compound & system & theory & remark & result \\
\hline
glassy phosphosilicate network of composition Si$_{32}$P$_{4}$O$_{74}$ with 0.125 P atoms per Si & reaction Si-O + HCl → Si-Cl + H-O of one molecule with one Si-O bond, at one 1.63 Å bond picked for a low transition state, with the attacked Si bonded to 4 O, and the leaving O to 2 Si at an angle of 127° to the bond & r2SCAN+rVV10 & this method missed its lab check on reaction energies; the glass is a bond-switching model & Gibbs free energy of reaction at 25 °C with each gas at 1 bar 0.74 eV; Gibbs free energy of reaction at 400 °C with each gas at 1 bar 1.30 eV; Gibbs free energy of reaction at 900 °C with each gas at 1 bar 2.00 eV \\
amorphous HfSiO4 & reaction Si-O + H2 → Si-H + H-O of one molecule with one Si-O bond, at one 1.62 Å bond picked as typical, with the attacked Si bonded to 4 O, and the leaving O to 2 Si at an angle of 133° to the bond & r2SCAN+rVV10 & this method missed its lab check on reaction energies; a learned potential made the glass; other bonds change too; the search is unsure in glasses with a metal & Gibbs free energy of reaction at 25 °C with each gas at 1 bar 1.83 eV; Gibbs free energy of reaction at 400 °C with each gas at 1 bar 2.29 eV; Gibbs free energy of reaction at 900 °C with each gas at 1 bar 2.90 eV \\
BSG (Si$_{30}$B$_{8}$O$_{72}$, B:Si = 4:15) & reaction Si-O + HF → Si-F + H-O of one molecule with one Si-O bond, at one 1.62 Å bond picked for a low transition state, with the attacked Si bonded to 4 O, and the leaving O to 2 Si at an angle of 130° to the bond & r2SCAN+rVV10 & this method missed its lab check on reaction energies; the glass is a bond-switching model; the attacked bond doesn't fully break & Gibbs free energy of reaction at 25 °C with each gas at 1 bar 0.64 eV; Gibbs free energy of reaction at 400 °C with each gas at 1 bar 1.24 eV; Gibbs free energy of reaction at 900 °C with each gas at 1 bar 2.01 eV \\
non-crystalline GeS$_{2}$ & reaction S-S + HF → S-F + H-S of one molecule with one S-S bond, at one 2.05 Å bond picked for a low transition state and as typical, with the attacked S bonded to 1 S and 1 Ge, and the leaving S to 1 S and 1 Ge at an angle of 100° to the bond & r2SCAN+rVV10 & this method missed its lab check on reaction energies; a learned potential made the glass & Gibbs free energy of reaction at 25 °C with each gas at 1 bar 1.62 eV; Gibbs free energy of reaction at 400 °C with each gas at 1 bar 2.13 eV; Gibbs free energy of reaction at 900 °C with each gas at 1 bar 2.77 eV \\
low-k organosilicate glass (SiCOH) with a 2:3 CH3:Si ratio (Si$_{27}$C$_{18}$O$_{45}$H$_{54}$ supercell) & reaction Si-O + H2 → Si-H + H-O of one molecule with one Si-O bond, at one 1.63 Å bond picked for a low product, with the attacked Si bonded to 3 O and 1 C, and the leaving O to 2 Si at an angle of 140° to the bond & r2SCAN+rVV10 & this method missed its lab check on reaction energies; the glass is a bond-switching model & Gibbs free energy of reaction at 25 °C with each gas at 1 bar 1.37 eV; Gibbs free energy of reaction at 400 °C with each gas at 1 bar 1.84 eV; Gibbs free energy of reaction at 900 °C with each gas at 1 bar 2.45 eV \\
hydrogenated amorphous silicon carbonitride (SiCN:H) with 39% H (modelled as Si36N22C28H54) & reaction Si-H + H2S → Si-SH + H2 of one molecule with one Si-H bond, at one 1.49 Å bond picked as typical, with the attacked Si bonded to H at 1.49, N at 1.73, N at 1.78 and C at 1.95 Å, and the leaving H to 1 Si & r2SCAN+rVV10 & this method missed its lab check on reaction energies; the glass is a bond-switching model & Δ$_{r}$G at 25 °C and gas partial pressures of 1 bar each, with the by-product released as a gas -0.01 eV; Δ$_{r}$G at 400 °C and gas partial pressures of 1 bar each, with the by-product released as a gas 0.11 eV; Δ$_{r}$G at 900 °C and gas partial pressures of 1 bar each, with the by-product released as a gas 0.22 eV \\
amorphous SiBCN with 8 at.% H (Si$_{28}$B$_{24}$N$_{54}$C$_{8}$H$_{10}$ model) & reaction B-N + H2 → B-H + H-N of one molecule with one B-N bond, at one 1.46 Å bond picked as typical, with the attacked B bonded to 2 N and 1 C, and the leaving N to 2 B and 1 Si at angles of 113° and 137° to the bond & r2SCAN+rVV10 & this method missed its lab check on reaction energies; the glass is a bond-switching model; this glass's gap and easiest reactions may be those of defects & Gibbs free energy of reaction at 25 °C with each gas at 1 bar 0.30 eV; Gibbs free energy of reaction at 400 °C with each gas at 1 bar 0.79 eV; Gibbs free energy of reaction at 900 °C with each gas at 1 bar 1.45 eV \\
non-crystalline Si$_{2}$N$_{2}$O & reaction Si-N + HF → Si-F + H-N of one molecule with one Si-N bond, at one 1.75 Å bond picked as typical, with the attacked Si bonded to 1 O and 3 N, and the leaving N to 3 Si at angles of 87° and 134° to the bond & r2SCAN+rVV10 & this method missed its lab check on reaction energies; a learned potential made the glass; other bonds change too & Gibbs free energy of reaction at 25 °C with each gas at 1 bar 1.06 eV; Gibbs free energy of reaction at 400 °C with each gas at 1 bar 1.65 eV; Gibbs free energy of reaction at 900 °C with each gas at 1 bar 2.41 eV \\
hydrogenated amorphous silicon carbide (SiC:H) with 42% H (modelled as Si40C44H60) & reaction Si-Si + HCl → Si-Cl + H-Si of one molecule with one Si-Si bond, at one 2.28 Å bond picked for a low transition state, with the attacked Si bonded to 2 C and 2 Si, and the leaving Si to 3 C and 1 Si at angles of 103°, 112° and 117° to the bond & r2SCAN+rVV10 & this method missed its lab check on reaction energies; the glass is a bond-switching model; other bonds change too & Gibbs free energy of reaction at 25 °C with each gas at 1 bar 1.39 eV; Gibbs free energy of reaction at 400 °C with each gas at 1 bar 1.96 eV; Gibbs free energy of reaction at 900 °C with each gas at 1 bar 2.69 eV \\
low-k organosilicate glass (SiCOH) with a 1:3 CH3:Si ratio (Si$_{30}$C$_{10}$O$_{55}$H$_{30}$ supercell) & reaction Si-O + NH3 → Si-NH2 + H-O of one molecule with one Si-O bond, at one 1.63 Å bond picked for a low product, with the attacked Si bonded to 3 O and 1 C, and the leaving O to 2 Si at an angle of 151° to the bond & r2SCAN+rVV10 & this method missed its lab check on reaction energies; the glass is a bond-switching model & Gibbs free energy of reaction at 25 °C with each gas at 1 bar 0.34 eV; Gibbs free energy of reaction at 400 °C with each gas at 1 bar 0.95 eV; Gibbs free energy of reaction at 900 °C with each gas at 1 bar 1.72 eV \\
hydrogenated amorphous silicon (a-Si:H) containing 10% hydrogen (H$_{12}$Si$_{108}$ supercell) & reaction Si-H + H2 → Si-H + H2 of one molecule with one Si-H bond, at one 1.5 Å bond picked as typical, with the attacked Si bonded to H at 1.50, Si at 2.38, Si at 2.39 and Si at 2.41 Å, and the leaving H to 1 Si & r2SCAN+rVV10 & this method missed its lab check on reaction energies; a learned potential made the glass; some cells of the glass have a lower form; an exchange, so it measures only a rearrangement of the glass & Δ$_{r}$G at 25 °C and gas partial pressures of 1 bar each, with the by-product released as a gas 0.00 eV; Δ$_{r}$G at 400 °C and gas partial pressures of 1 bar each, with the by-product released as a gas 0.00 eV; Δ$_{r}$G at 900 °C and gas partial pressures of 1 bar each, with the by-product released as a gas 0.00 eV \\
a-SiCN:H (21 at.% H, Si$_{46}$N$_{32}$C$_{26}$H$_{28}$) & reaction Si-C + NH3 → Si-NH2 + H-C of one molecule with one Si-C bond, at one 1.91 Å bond picked as typical, with the attacked Si bonded to 2 N and 2 C, and the leaving C to 4 Si at angles of 98°, 118° and 137° to the bond & r2SCAN+rVV10 & this method missed its lab check on reaction energies; the glass is a bond-switching model; other bonds change too; this glass's gap and easiest reactions may be those of defects & Gibbs free energy of reaction at 25 °C with each gas at 1 bar 1.46 eV; Gibbs free energy of reaction at 400 °C with each gas at 1 bar 2.15 eV; Gibbs free energy of reaction at 900 °C with each gas at 1 bar 3.03 eV \\
non-crystalline ZrO$_{2}$ & reaction Zr-O + H2O → Zr-OH + H-O of one molecule with one Zr-O bond, at one 2.05 Å bond picked as typical, with the attacked Zr bonded to 7 O, and the leaving O to 3 Zr at angles of 98° and 140° to the bond & r2SCAN+rVV10 & this method missed its lab check on reaction energies; a learned potential made the glass; other bonds change too; the search is unsure in glasses with a metal; the attacked bond doesn't fully break & Gibbs free energy of reaction at 25 °C with each gas at 1 bar 0.72 eV; Gibbs free energy of reaction at 400 °C with each gas at 1 bar 1.41 eV; Gibbs free energy of reaction at 900 °C with each gas at 1 bar 2.30 eV \\
non-crystalline MgSiO$_{3}$ & reaction Si-O + HF → Si-F + H-O of one molecule with one Si-O bond, at one 1.61 Å bond picked as typical, with the attacked Si bonded to 4 O, and the leaving O to 2 Si and 1 Mg at angles of 126° and 130° to the bond & r2SCAN+rVV10 & this method missed its lab check on reaction energies; a learned potential made the glass; other bonds change too; the search is unsure in glasses with a metal; the attacked bond doesn't fully break & Gibbs free energy of reaction at 25 °C with each gas at 1 bar 0.56 eV; Gibbs free energy of reaction at 400 °C with each gas at 1 bar 1.14 eV; Gibbs free energy of reaction at 900 °C with each gas at 1 bar 1.90 eV \\
hydrogenated amorphous silicon nitride (SiN:H) with 20% H (modelled as Si44N62H26) & reaction Si-H + HF → Si-F + H2 of one molecule with one Si-H bond, at one 1.48 Å bond picked for a low transition state, with the attacked Si bonded to H at 1.48, N at 1.71, N at 1.76 and N at 1.79 Å, and the leaving H to 1 Si & r2SCAN+rVV10 & this method missed its lab check on reaction energies; the glass is a bond-switching model & Δ$_{r}$G at 25 °C and gas partial pressures of 1 bar each, with the by-product released as a gas -1.58 eV; Δ$_{r}$G at 400 °C and gas partial pressures of 1 bar each, with the by-product released as a gas -1.49 eV; Δ$_{r}$G at 900 °C and gas partial pressures of 1 bar each, with the by-product released as a gas -1.41 eV \\
non-crystalline HfAl$_{2}$O$_{5}$ & reaction Al-O + NH3 → Al-NH2 + H-O of one molecule with one Al-O bond, at one 1.85 Å bond picked as typical, with the attacked Al bonded to 5 O, and the leaving O to 3 Al at angles of 100° and 131° to the bond & r2SCAN+rVV10 & this method missed its lab check on reaction energies; a learned potential made the glass; other bonds change too; the search is unsure in glasses with a metal & Gibbs free energy of reaction at 25 °C with each gas at 1 bar 2.26 eV; Gibbs free energy of reaction at 400 °C with each gas at 1 bar 2.95 eV; Gibbs free energy of reaction at 900 °C with each gas at 1 bar 3.84 eV \\
non-crystalline Al$_{2}$SiO$_{5}$ & reaction Si-O + HF → Si-F + H-O of one molecule with one Si-O bond, at one 1.7 Å bond picked as typical, with the attacked Si bonded to 4 O, and the leaving O to 2 Si and 1 Al at angles of 92° and 139° to the bond & r2SCAN+rVV10 & this method missed its lab check on reaction energies; a learned potential made the glass; other bonds change too; the search is unsure in glasses with a metal; includes a lasting rearrangement of the glass & Gibbs free energy of reaction at 25 °C with each gas at 1 bar 0.37 eV; Gibbs free energy of reaction at 400 °C with each gas at 1 bar 0.96 eV; Gibbs free energy of reaction at 900 °C with each gas at 1 bar 1.72 eV \\
non-crystalline silicon oxycarbide containing 9 atom % C but no H (simulation cell Si$_{42}$C$_{10}$O$_{64}$) & reaction Si-O + H2 → Si-H + H-O of one molecule with one Si-O bond, at one 1.7 Å bond picked for a low transition state, with the attacked Si bonded to 3 O and 1 C, and the leaving O to 2 Si at an angle of 125° to the bond & r2SCAN+rVV10 & this method missed its lab check on reaction energies; the glass is a bond-switching model & Gibbs free energy of reaction at 25 °C with each gas at 1 bar 0.18 eV; Gibbs free energy of reaction at 400 °C with each gas at 1 bar 0.66 eV; Gibbs free energy of reaction at 900 °C with each gas at 1 bar 1.30 eV \\
amorphous silicon oxyfluoride (SiOF) whose F atomic fraction is 7% (represented by Si$_{36}$F$_{8}$O$_{68}$) & reaction Si-F + NH3 → Si-NH2 + HF of one molecule with one Si-F bond, at one 1.58 Å bond picked for a low product, with the attacked Si bonded to 1 F and 3 O, and the leaving F to 1 Si & r2SCAN+rVV10 & this method missed its lab check on reaction energies; the glass is a bond-switching model & Δ$_{r}$G at 25 °C and gas partial pressures of 1 bar each, with the by-product released as a gas 0.69 eV; Δ$_{r}$G at 400 °C and gas partial pressures of 1 bar each, with the by-product released as a gas 0.69 eV; Δ$_{r}$G at 900 °C and gas partial pressures of 1 bar each, with the by-product released as a gas 0.66 eV \\
a-SiO$_{2}$ with OH:Si = 1:6 (Si$_{36}$O$_{75}$H$_{6}$ cell) & reaction Si-OH + NH3 → Si-NH2 + H2O of one molecule with one Si-OH bond, at one 1.61 Å bond picked for a low transition state, with the attacked Si bonded to 4 O, and the leaving O to 1 H and 1 Si at an angle of 125° to the bond & r2SCAN+rVV10 & this method missed its lab check on reaction energies; the glass is a bond-switching model & Δ$_{r}$G at 25 °C and gas partial pressures of 1 bar each, with the by-product released as a gas 0.52 eV; Δ$_{r}$G at 400 °C and gas partial pressures of 1 bar each, with the by-product released as a gas 0.47 eV; Δ$_{r}$G at 900 °C and gas partial pressures of 1 bar each, with the by-product released as a gas 0.38 eV \\